Computed values

HSE06 + transition-state theory with a kT/h prefactor predicts that a regular Si-Si bond near the interface of SiO2 on Si(001) (model 2) (1.9 Å into the Si from interface 1, total charge 0, reaction: Si-Si + H2 → Si-H + H-Si) (remark: one path at one site in one model; not checked against measurements) has a log10(kf/s⁻¹) with zero-point energy correction at 125 °C of -10.5, a log10(kf/s⁻¹) with zero-point energy correction at 400 °C of -0.7, a log10 of the backward rate constant in s⁻¹, including ZPE correction, at 125 °C of -11.1 and a log10 of the backward rate constant in s⁻¹, including ZPE correction, at 400 °C of -1.0.
RPBE + transition-state theory with a kT/h prefactor predicts that a Si3≡C• dangling bond near the SiO2/4H-SiC polar-face interfaces, model 3 (0.8 Å into the 4H-SiC from interface 2, the C face, (000-1), of 4H-SiC against SiO2, total charge 0, reaction: C• + H2 → C-H + H) (remark: one path at one site in one model; the same calculation in HSE06 missed its lab check) has a log10(kf/s⁻¹) with zero-point energy correction at 125 °C of 6.4, a log10(kf/s⁻¹) with zero-point energy correction at 400 °C of 9.3, a log10 of the backward rate constant in s⁻¹, including ZPE correction, at 125 °C of 8.7 and a log10 of the backward rate constant in s⁻¹, including ZPE correction, at 400 °C of 10.6.
HSE06 + transition-state theory with a kT/h prefactor predicts that nitrogen vacancy (V_N) in the vicinity of the Si2N2O/Si(001) interface (1.4 Å into the amorphous Si2N2O from interface 1, total charge +2, reaction: H in the N vacancy → the vacancy + H on a nearby anion) (remark: one path at one site in one model; not checked against measurements) has a log10(kf/s⁻¹) with zero-point energy correction at 125 °C of -5.3 and a log10(kf/s⁻¹) with zero-point energy correction at 400 °C of 2.4.
r2SCAN+rVV10 + transition-state theory with a kT/h prefactor gives a near-interface Si dangling bond with three N back-bonds at Si3N4 on both polar faces of GaN (1.0 Å into the amorphous Si3N4 from interface 2, the N face, (000-1), of GaN against Si3N4, total charge 0, reaction: Si• + H2O → Si-OH + H) (remark: one path at one site in one model; the released atom ends up bonded, not free; not checked against measurements) a log10(kf/s⁻¹) with zero-point energy correction at 125 °C of 11.0 and a log10(kf/s⁻¹) with zero-point energy correction at 400 °C of 12.0.
r2SCAN + transition-state theory with a kT/h prefactor predicts that a Ga dangling bond (backed by three N) near the interface of SiO2 on the polar faces of GaN (0.7 Å into the GaN from interface 1, the Ga face, (0001), of GaN against SiO2, total charge 0, reaction: Ga• + H2O → Ga-OH + H) (remark: one path at one site in one model; the released atom ends up bonded, not free; more than one step, with one saddle converged; not checked against measurements) has a log10(kf/s⁻¹) with zero-point energy correction at 125 °C of -6.2 and a log10(kf/s⁻¹) with zero-point energy correction at 400 °C of 1.8.
HSE06 + transition-state theory with a kT/h prefactor predicts that O vacancy near the amorphous Al2O3/amorphous InGa3Zn2O8 interface (2.6 Å into the amorphous InGa3Zn2O8 from interface 1, total charge +2, reaction: H in the O vacancy + H on a nearby anion → the vacancy + H2) (remark: one path at one site in one model; may include a change elsewhere in the stack; not checked against measurements) has a log10(kf/s⁻¹) with zero-point energy correction at 125 °C of 3.9 and a log10(kf/s⁻¹) with zero-point energy correction at 400 °C of 7.8.
HSE06 + transition-state theory with a kT/h prefactor gives a regular O atom near the interface of amorphous Al2O3 on ZnO(11-20) (0.5 Å into the amorphous Al2O3 from interface 1, total charge +1, reaction: O-H → H on another O, sought towards the channel's middle) (remark: one path at one site in one model; not checked against measurements) a log10(kf/s⁻¹) with zero-point energy correction at 125 °C of 9.5 and a log10(kf/s⁻¹) with zero-point energy correction at 400 °C of 11.1.
r2SCAN+rVV10 + transition-state theory with a kT/h prefactor gives the oxygen monovacancy in the near-interface region of HfO2/SiO2 on (001) Si0.75Ge0.25 under Si-matched in-plane strain (0.3 Å into the Si0.75Ge0.25 from interface 1, the upper (001) face of Si0.75Ge0.25 against SiO2, total charge 0, reaction: among the atoms of Si-Si + HCl, a step that breaks Si-Si and O-H and forms Si-H and Si-H) (remark: one path at one site in one model; a more direct path may be much lower; not checked against measurements) a log10(kf/s⁻¹) with zero-point energy correction at 125 °C of -8.4 and a log10(kf/s⁻¹) with zero-point energy correction at 400 °C of 0.5.
HSE06 + transition-state theory with a kT/h prefactor gives a Si dangling bond (backed by two Si and one Ge, a centre of the Pb family) near the interface of SiO2 on strained Si0.75Ge0.25(001), lattice-matched in-plane to Si (0.9 Å into the Si0.75Ge0.25 from interface 1, total charge 0, reaction: Si• + HF → Si-F + H) (remark: one path at one site in one model; the released atom ends up bonded, not free; not checked against measurements) a log10(kf/s⁻¹) with zero-point energy correction at 125 °C of -3.8 and a log10(kf/s⁻¹) with zero-point energy correction at 400 °C of 3.3.
RPBE + transition-state theory with a kT/h prefactor gives a Si dangling bond (backed by two Si and one O) near the interface of Al2O3 on Si(001) (0.6 Å into the Si from interface 1, the upper (001) face of Si against Al2O3, total charge 0, reaction: Si• + H2 → Si-H + H) (remark: one path at one site in one model; the released atom ends up bonded, not free; may include a change elsewhere in the stack; the same calculation in HSE06 missed its lab check) a log10(kf/s⁻¹) with zero-point energy correction at 125 °C of 5.0 and a log10(kf/s⁻¹) with zero-point energy correction at 400 °C of 8.4.
HISS + transition-state theory with a kT/h prefactor predicts that a regular O atom near the amorphous Al2O3/bixbyite In2O3(001) interface (1.9 Å into the amorphous Al2O3 from interface 2, total charge +1, reaction: O-H → H on another O, sought towards the channel's middle) (remark: one path at one site in one model; not checked against measurements) has a log10(kf/s⁻¹) with zero-point energy correction at 125 °C of 9.2, a log10(kf/s⁻¹) with zero-point energy correction at 400 °C of 10.9, a log10 of the backward rate constant in s⁻¹, including ZPE correction, at 125 °C of 3.3 and a log10 of the backward rate constant in s⁻¹, including ZPE correction, at 400 °C of 7.5.
r2SCAN + transition-state theory with a kT/h prefactor predicts that oxygen vacancy (V_O) in the vicinity of the GeO2/Ge(001) interface (0.6 Å into the amorphous GeO2 from interface 1, total charge 0, reaction: Ge-Ge + HF → Ge-F + H-Ge) (remark: one path at one site in one model; the bonds that change differ from those named; may include a change elsewhere in the stack; not checked against measurements) has a log10(kf/s⁻¹) with zero-point energy correction at 125 °C of 1.5 and a log10(kf/s⁻¹) with zero-point energy correction at 400 °C of 6.4.